Q: What does r2SCAN meta-GGA give for Ca2Au15In2 in R-3m?
A: The permittivity at 633 nm (ε1) is -10 and the permittivity at 633 nm (ε2) is 12.

Q: What does r2SCAN meta-GGA give for tetragonal Y4ZnIn intermetallic in P4/mmm?
A: The permittivity at 633 nm (ε1) is 0.59 and the permittivity at 633 nm (ε2) is 17.

Task: estimate the r2SCAN meta-GGA result for rhombohedral B2CCe in R-3m.
Answer: permittivity at 633 nm (ε1) 4.4 and permittivity at 633 nm (ε2) 15

Q: What does r2SCAN meta-GGA give for orthorhombic Y2In5Sn intermetallic in Pbam?
A: The permittivity at 633 nm (ε1) is -17 and the permittivity at 633 nm (ε2) is 26.

Task: estimate the r2SCAN meta-GGA result for Mg2SnN in P63/mmc.
Answer: permittivity at 633 nm (ε1) -6.6 and permittivity at 633 nm (ε2) 6.8

Task: estimate the r2SCAN meta-GGA result for rhombohedral LaFeNi2 intermetallic in R-3m.
Answer: permittivity at 633 nm (ε1) 2.3 and permittivity at 633 nm (ε2) 22

Q: What does r2SCAN meta-GGA give for cubic CuMn5S8 (copper manganese sulfide) in F-43m?
A: The permittivity at 633 nm (ε1) is 5.5 and the permittivity at 633 nm (ε2) is 9.3.

Task: estimate the r2SCAN meta-GGA result for orthorhombic Sc3Au intermetallic in Pnma.
Answer: permittivity at 633 nm (ε1) -2.7 and permittivity at 633 nm (ε2) 17

Q: What does r2SCAN meta-GGA give for tetragonal TaRhPtCu intermetallic in I-4m2?
A: The permittivity at 633 nm (ε1) is 10 and the permittivity at 633 nm (ε2) is 22.

Q: What does r2SCAN meta-GGA give for CaBi2NbO8 in Cmmm?
A: The permittivity at 633 nm (ε1) is 5.3 and the permittivity at 633 nm (ε2) is 0.44.

Task: estimate the r2SCAN meta-GGA result for orthorhombic Pt2B (platinum boride) in Pnma.
Answer: permittivity at 633 nm (ε1) 2.1 and permittivity at 633 nm (ε2) 18

Q: What does r2SCAN meta-GGA give for V4GaSn in P4/mmm?
A: The permittivity at 633 nm (ε1) is 16 and the permittivity at 633 nm (ε2) is 28.